DFT results

formula & space group & system & functional & result \\
\hline
TiPtCuAu & I-4m2 & - & r2SCAN meta-GGA & electronic DOS in a window of about ±0.4 eV centered on the Fermi energy 0.604 states/eV per atom; electron spin polarization in an energy window around E$_{F}$ 24.50 %; maximum site-projected spin moment 0.412 μB \\
Sc2CoNiZn2 & Pmma & 1 + 1 superlattice & DFT (PBEsol) & electronic DOS in a window of about ±0.4 eV centered on the Fermi energy 0.850 states/eV per atom \\
LaAuInGa$_{2}$ & Imm2 & - & optPBE-vdW & electronic DOS in a window of about ±0.4 eV centered on the Fermi energy 0.335 states/eV per atom \\
SnGeSi$_{2}$C$_{2}$ & Pmm2 & 2/2 SL & DFT (PBEsol) & electronic DOS in a window of about ±0.4 eV centered on the Fermi energy 0.252 states/eV per atom \\